DFT results

Within GGA-PBE, niobium replacing tantalum (Nb_Ta) (next to 6 Si, 2 Ta and 4 W) in Ta2WTiSi4 (space group Pmm2) (1 of 8 replaced) is found to have a DOS within ~0.4 eV of E_F of 0.495 states/eV per atom.
Bismuth replacing sulfur (Bi_S) (site 3 of 6) in PdZrWS6 (space group Cm) (1 of 18 replaced) was studied in r2SCAN+rVV10, where its DOS within ~0.4 eV of E_F equals 0.216 states/eV per atom.
rock salt aluminum phosphide (space group Fm-3m) was studied in GGA-PBEsol, where its DOS within ~0.4 eV of E_F equals 0.315 states/eV per atom.
Nb12Al2GaSn (space group Fm-3) was studied in WC, where its DOS within ~0.4 eV of E_F equals 1.250 states/eV per atom.
Within GGA-PBEsol, a neutral magnesium-on-copper antisite (Mg_Cu) (13-fold site) in MgCu (space group P4mm) (24-atom supercell) is found to have a DOS within ~0.4 eV of E_F of 0.307 states/eV per atom.
Bismuth replacing tantalum (Bi_Ta) in TaSe2 (tantalum diselenide) (space group P6_3/mmc) (1 of 8 replaced) was studied in r²SCAN (remark: doubtful), where its DOS within ~0.4 eV of E_F equals 0.517 states/eV per atom.
Within GGA-PBEsol, lead replacing indium (Pb_In) in ordered In0.5Ga0.5Te (space group R-3m) (1 of 13 replaced) is found to have a DOS within ~0.4 eV of E_F of 0.401 states/eV per atom.
Molybdenum replacing titanium (Mo_Ti) (site 1 of 2) in HfTiSi3Ge (space group Cm) (1 of 4 replaced) was studied in WC, where its DOS within ~0.4 eV of E_F equals 0.390 states/eV per atom.
A neutral vanadium monovacancy (v_V) in MoVS2Te2 (space group P3m1) (24-atom supercell) was studied in PBE+D3(BJ), where its DOS within ~0.4 eV of E_F equals 0.343 states/eV per atom, its spin polarization around the Fermi energy equals 1.57 %, its total spin moment per cell equals 0.439 μ_B and its largest local spin magnetic moment μ_spin equals 0.125 μ_B.
Within GGA-PBE, a neutral manganese monovacancy (V_Mn) in InMnO3 (space group P6_3/mmc) (30-atom supercell) (remark: not the ground state) is found to have a DOS within ~0.4 eV of E_F of 0.113 states/eV per atom, a spin polarization around the Fermi energy of 73.83 %, a total spin moment per cell of 17 μ_B and a largest local spin magnetic moment μ_spin of 3.363 μ_B.
Tin replacing silicon (Sn_Si) in CoSi2 (cobalt disilicide) (space group I4/mmm) (-1.2% biaxial strain in the (001) plane, 1/16 doping) was studied in GGA-PBE, where its DOS within ~0.4 eV of E_F equals 0.365 states/eV per atom.
Arsenic replacing selenium (As_Se) (next to 3 Nb) in ScNbS2Se2 (space group P3m1) (1 of 8 replaced) was studied in LDA, where its DOS within ~0.4 eV of E_F equals 0.581 states/eV per atom.
WHfS2Te2 (space group P-6m2) was studied in LDA, where its DOS within ~0.4 eV of E_F equals 0.474 states/eV per atom.
Within GGA-PBE, IrRh2Sn (space group I4/mmm) (remark: doubtful) is found to have a DOS within ~0.4 eV of E_F of 0.960 states/eV per atom.
Within GGA-PBE, a neutral Ga vacancy in fluorite-type PtGa2 (space group Fm-3m) (24-atom cell) (remark: doubtful) is found to have a DOS within ~0.4 eV of E_F of 0.392 states/eV per atom.
Within GGA-PBE, antimony replacing silicon (Sb_Si) (next to 2 Mo, 6 Si, 3 Ti and 1 W) in Ti2WMoSi4 (space group Pmm2) (12.5% Sb-doped) is found to have a DOS within ~0.4 eV of E_F of 0.550 states/eV per atom.
Within GGA-PBE, a neutral nitrogen monovacancy (V_N) (next to 1 Hf and 5 Ti) in HfTi2N3 (space group I4/mmm) (30-atom supercell) is found to have a DOS within ~0.4 eV of E_F of 0.411 states/eV per atom.
A neutral Ni vacancy in Co3NiSi4 (space group R3) (32-atom cell) was studied in optB88-vdW, where its DOS within ~0.4 eV of E_F equals 0.344 states/eV per atom.
Within r²SCAN, MoAlB MAB phase (space group Cmcm) is found to have a DOS within ~0.4 eV of E_F of 0.208 states/eV per atom.
P substituting for N (next to 2 Ti and 4 Zr) in Ti2ZrCN2 (space group I4mm) (1 in 10) was studied in r²SCAN, where its DOS within ~0.4 eV of E_F equals 0.331 states/eV per atom.
PtPdSi2 (space group Pm) was studied in GGA-PBEsol, where its DOS within ~0.4 eV of E_F equals 0.251 states/eV per atom.
Within r²SCAN, SnSi2Ge3 (space group P3m1) is found to have a DOS within ~0.4 eV of E_F of 0.053 states/eV per atom.
TiAl3O6 (space group R3) was studied in GGA-PBEsol, where its DOS within ~0.4 eV of E_F equals 0.337 states/eV per atom, its spin polarization around the Fermi energy equals 97.61 %, its largest local spin magnetic moment μ_spin equals 0.664 μ_B and its excess enthalpy over a mechanical mixture of R-3c Al2O3 and R-3c Ti2O3 equals 102.2 meV/atom.
Within GGA-PBE, lead replacing indium (Pb_In) (site 1 of 3) in Au4In7Sn (space group P-43m) (1 of 14 replaced) is found to have a DOS within ~0.4 eV of E_F of 0.384 states/eV per atom.